r2SCAN+D3(BJ)-ATM predicts that a neutral H interstitial in K3TeH [Pm-3m] (40-atom cell, from the pure elements) (remark: doubtful) has a ΔEf of 1.8 eV.
PET-MAD-S 1.6 (machine-learned potential) gives scandium on the calcium site (ScCa) in Ga4CuPt3Ca2 [P-4m2] (1 in 8) a substitutional energy of 0.4 eV.
hybrid DFT (HSE06) predicts that the (010) surface of RbAu2PSe4 [I222] (4.0 Å film) has a theoretical band gap of 2.9 eV.
r2SCAN+rVV10 gives Mn substituting for Cu in ScNiCu [I4mm] (1 in 9) a substitutional energy of 0.1 eV.
r2SCAN+SOC gives boron on the carbon site (BC) (next to 3 Nb and 2 Ta) in ordered Ta0.5Nb0.5C [P-6m2] (1 in 16) (remark: doubtful) a substitutional energy of 0.6 eV.
hybrid DFT (HSE06) predicts that the (0 1 0) facet of tantalum diarsenide [C2/m] (6.7 Å film) has a theoretical band gap of 0.0 eV.
HSE06+D3 gives a 2D form of tetragonal H4NBr (2 layers) a theoretical direct band gap of 5.835 eV and a harmonic mean of the directional hole effective masses of 7.297 mₑ.
hybrid DFT (HSE06) gives a neutral arsenic antisite on the aluminum site (AsAl) (site 1 of 3) in Al3Ga4P4As3 [Imm2] (28-atom cell, from the pure elements) (remark: doubtful: it includes the strain energy of another functional's geometry) a ΔEf of 3.2 eV.
DFT (LDA) gives the (101) surface of ScNi2Cu4 [I4/mmm] (11.2 Å film) an average DOS within approximately ±0.2 eV of the Fermi level of 0.638 states/eV per atom.
PET-MAD-S 1.6 (machine-learned potential) predicts that ThCs2I6 [Fm-3m] has a formation energy per atom of -1.8 eV per atom.
hybrid DFT (HSE06) predicts that a neutral zirconium antisite on the sulfur site (ZrS) (5-fold site) in ZrSc6S8 [Fm-3m] (30-atom cell, from the pure elements) (remark: doubtful: it includes the strain energy of another functional's geometry) has a ΔEf of 3.9 eV.
HISS predicts that the (1 1 0) facet of SnWV [I4/mmm] (4.5 Å film) has a theoretical band gap of 0.0 eV.